First-principles data

crystal, space group, case, method, remark, result
(-111)-oriented β-ZrF4 surface, -, "reaction Zr* + 4 F* + 2 SiI4(g) → Zr vacancy + ZrF2I2(g) + 2 SiFI3(g) at a top Zr atom (originally bonded to 6 F), lateral cell area of 1.80 nm²", HSE06-D3(BJ)//r2SCAN+rVV10, r2SCAN+rVV10 missed its lab check on which materials etch, "overall reaction energy, normalised to the number of atoms removed 2.12 eV"
amorphous In-Ga-Zn oxide (In:Ga:Zn = 1:3:2), -, O atom (of those within 4 Å) whose 1s level changes most at an O vacancy (charge 0), LAK on r2SCAN geometries, such values missed their lab check; a learned potential made the glass; some sites include a lasting rearrangement of the glass, "mean magnitude of the ¹⁷O quadrupolar coupling constant C_Q over 32 sites 3.96 MHz; unsigned ¹⁷O QCC (C_Q), min. over 32 sites 1.55 MHz; max abs(C_Q) of ¹⁷O over 32 sites 5.78 MHz; spread (1 s.d.) in the absolute value of the nuclear quadrupole coupling constant C_Q of ¹⁷O among 32 sites 1.21 MHz; mean absolute nuclear quadrupole coupling constant C_Q of oxygen-17 across the 10 sites bonded to 2 gallium and 1 zinc neighbours 4.61 MHz; mean absolute nuclear quadrupole coupling constant C_Q of oxygen-17 across the 5 sites bonded to 1 gallium and 3 zinc neighbours 3.22 MHz"
cubic Ir, "Fm-3m, #225", "Ge randomly substituted for Ir, N_defects/N_sites = 2.9/100", DFT (PBEsol), -, density ρ 22.2 g/cm3; volume dilatation referred to a perfect lattice of as many sites (uncertain by no less than 0.5 percentage points) 0.1 %
monoclinic HfO2, P21/c, "Sc on Hf's site next to a vacancy of O, on the O site with 3 Hf neighbours at a mean 2.08 Å, net spin 0 μB at charge +1 and 1 μB at charge 0, in a metastable form at charge 0", DFT (r2SCAN), the host also self-traps holes; such energies were too low in their lab check, vertical emission energy for radiative hole capture at charge state 0 2.06 eV; vertical optical transition energy for hole ionization at q = +1 4.43 eV
an O vacancy with added F near the interface of amorphous La2O3 on amorphous SiO2, -, 3.1 Å into the amorphous La2O3 from interface 1, DFT (r2SCAN), one site in one model; a lower structure may be missing; not checked against measurements, "F binding energy with EF at the valence band edge of a-La2O3 (free-atom reference, positive = bound) 4.15 eV; detachment energy of fluorine as a free atom when the Fermi level lies at midgap of amorphous La2O3 6.01 eV"
amorphous InGaZnO_x (In/Ga/Zn molar ratio 2/1/3), -, "O atom (bonded to 2 Ga and 1 Zn; 3.64 Å from the defect) at interstitial H (charge -1; as H on metal; nearest metals Zn at 1.6 Å, In at 1.9 Å, Zn at 2.4 Å, Zn at 2.5 Å and Ga at 2.9 Å)", LAK on r2SCAN geometries, such values missed their lab check; a learned potential made the glass; usually not the lowest form at this charge, oxygen-17 quadrupolar coupling C_Q 4.94 MHz
amorphous In-Ga-Zn oxide (In:Ga:Zn = 1:1:2), -, "O atom (bonded to 1 In, 2 Ga and 1 Zn; 3.09 Å from the defect) at interstitial H (charge -1; as H on metal; nearest metals Ga at 1.7 Å, Zn at 2.2 Å, In at 2.2 Å, Zn at 2.8 Å and In at 3.1 Å)", DFT (r2SCAN), such values missed their lab check; a learned potential made the glass; usually not the lowest form at this charge, oxygen-17 quadrupolar coupling C_Q 1.29 MHz; electric-field-gradient (EFG) asymmetry η 0.74
zinc blende GaAs, -, "As-site F (F_As), total magnetic moment 0 μB for q = +2 and 1 μB for q = +1", hybrid DFT (HSE06), one charge is never the lowest (negative U); such values missed their lab check, "Franck–Condon shift dFC in charge state +2, from the geometry of charge state +1 0.56 eV; Huang–Rhys factor on the q = +2 potential energy surface, starting from the q = +1 structure 41; effective phonon frequency ħΩ for charge state +2 in the +2/+1 configuration coordinate diagram 13 meV; Franck–Condon shift dFC in charge state +1, from the geometry of charge state +2 0.35 eV; Huang–Rhys factor on the q = +1 potential energy surface, starting from the q = +2 structure 27; effective phonon frequency ħΩ for charge state +1 in the +2/+1 configuration coordinate diagram 13 meV"
zinc blende InP, "F-43m, #216", "In-site Re (Re_In), charge 0, atom: In with 4 P at 2.56 to 2.61 Å, 4.1 Å from the defect", r2SCAN ΔSCF, "such values missed their lab check, which had only other elements; one k-point can split like atoms by about 0.3 eV", "In 3d core-level shift relative to the perfect crystal -0.13 eV; initial-state component of the indium 3d XPS chemical shift, referenced to the defect-free host -0.03 eV; final-state term of the In 3d CLS (referenced to the defect-free bulk) -0.10 eV"
rhombohedral ZnInGaO4, "R3m, #160", "Ga-site Co (Co_Ga), chemically ordered model, uncharged defects at 1E20/cm³, 2 unpaired e⁻ per defect", PBEsol (partly with r2SCAN force constants) + T-matrix and Boltzmann transport, "the same calculation in r2SCAN missed its lab check; leaves out scattering by the defect's spin or reorientation; the real, disordered material conducts heat much less well", average inverse phonon lifetime due to defects at 1 THz 0.033 ns⁻¹; average inverse phonon lifetime due to defects at 1.5 THz 0.17 ns⁻¹
corundum (Al2O3), -, "O-site F complexed with Al-site Ca (F_O–Ca_Al), lowest formation energy configuration for each q", DFT (r2SCAN), the supercell may bias an open shell's anisotropy; not checked against measurements, "formation energy shift per percent of tensile biaxial (001) strain, q = +1, at EF = EV -282 meV/%; lowest slope of formation energy vs. tensile strain among defect orientations, uniaxial stress along [100], charge +1, Fermi level at the valence band maximum -142 meV/%; strain coefficient of the formation energy (tension positive) for uniaxial loading along [100] with free lateral relaxation, most positive over orientations, charge +1, Fermi level at EV -60 meV/%"
gas-phase dissociation YCl2(NMe2)⁻ → YCl2⁻ + NMe2, -, -, ωB97M-V//ωB97X-D3(BJ), not checked against measurements, dissociation energy D_0 3.15 eV